DFT results

Task: estimate the r2SCAN+rVV10 with HSE06 band edges result for the point defect V(Ga) in BaGa2As2 (P2_1/c, #14) (Wyckoff site 4e at 0.44, 0.01, 0.76, growth conditions giving the lowest defect formation energy).
Answer: charge-state -1 formation energy (EF at the VB maximum) 2.30 eV, charge-state -2 formation energy (EF at the VB maximum) 3.34 eV and charge-state -3 formation energy (EF at the VB maximum) 4.37 eV

Q: What does r2SCAN+U+rVV10 give for the (100) surface of Mn(SO4)2 (C2/m) (ending in O over S, O and 2 O)?
A: The surface energy is 0.16 J/m2.

Task: estimate the r2SCAN+U+rVV10 result for a (10-11)-oriented surface of K3Mo2Br9 (P6_3/m, #176) (Br-terminated, with K beneath).
Answer: outward relaxation of surface Br atoms relative to the slab center -0.10 Å

Q: What does r2SCAN+rVV10 give for a (110)-oriented surface of anti-Th3P4-type La4Bi3 (La-terminated, with Bi beneath)?
A: The vacuum work function is 2.98 eV.

Task: estimate the r2SCAN meta-GGA result for ZnGa2O4 (Imma).
Answer: formation energy per atom -1.96 eV atom⁻¹

Q: What does r2SCAN meta-GGA give for a (10-10)-oriented surface of LaRu3B2 (P6/mmm, #191) (B-terminated, with 2 Ru beneath and, on the other side, LaRu-terminated, with B beneath)?
A: The average surface energy is 2.14 J/m2 and the mean tensile surface stress averaged over in-plane directions is 1.2 N/m.

Task: estimate the r2SCAN meta-GGA result for the neutral point defect V(Sn) in Zr3SnO8 (I-42m, #121) (Sn-rich) (remark: Another defect let the crystal relax to a form that is 2 meV per atom lower, so the crystal is unstable at 0 K).
Answer: ΔEf 8.56 eV

Task: estimate the r2SCAN+rVV10 result for a (131)-oriented surface of Sn5S6 (C2/m, #12) (Sn5S6-terminated, with Sn5S6 beneath).
Answer: vacuum work function 4.59 eV

Task: estimate the r2SCAN with HSE06 band edges result for the point defect B(Si) in SiO2 (I-42d, #122) (remark: further charges may be stable).
Answer: ZPL (e⁻ capture at q = 0) 4.33 eV, relaxation energy E_rel (electron capture, initial charge 0) 1.51 eV, avg. phonon energy (e⁻ capture at q = 0) 102 meV, classical barrier height Eb for radiationless electron capture at defect charge 0 1.31 eV, photoluminescence peak energy for radiative recombination of a conduction-band electron with the defect in charge state 0 2.81 eV and luminescence band width at 300 K for capture of an electron by the defect with charge 0 0.94 eV

Task: estimate the r2SCAN meta-GGA result for a (10-11)-oriented surface of hexagonal close-packed Ru (Ru-terminated, with Ru beneath).
Answer: direction-averaged surface stress (tensile positive) 3.1 N/m

Q: What does HSE06 hybrid DFT give for a (001)-oriented surface of monoclinic Ba2BiTaO6 (terminated by half a layer of Bi, with O beneath, from the bulk band edges)?
A: The valence band maximum below the vacuum level is 3.72 eV.

Task: estimate the HSE06 hybrid DFT result for a random alloy of Cu2ZnSiSe2S2 (Pmn21).
Answer: calculated energy band gap 2.15 eV

Q: What does HSE06 hybrid DFT give for a (11-2)-oriented surface of Sr2WO5 (C2/c, #15) (O-terminated, with 2 O, 2 O and 2 Sr beneath, from the bulk band edges)?
A: The valence band maximum below the vacuum level is 6.84 eV.

Q: What does r2SCAN meta-GGA give for a (0001)-oriented surface of Ga3AlO6 (R-3, #148) (Ga-terminated, with 3 O and Al beneath, from the bulk band edges)?
A: The EA is 2.69 eV.

Q: What does r2SCAN meta-GGA give for a (111)-oriented surface of BiInO3 (C2/c, #15) (terminated by half a layer of O, with Bi beneath)?
A: The energy of occupied surface states above the valence band maximum is 0.22 eV and the direction-averaged surface stress (tensile positive) is 1.4 N/m.

Task: estimate the r2SCAN+rVV10 with HSE06 band edges result for the point defect V(S) in RbDyS2 (R-3m, #166) (at the chemical potential limit most favorable to the defect) (remark: further charges may be stable).
Answer: formation energy with the Fermi level at midgap -0.06 eV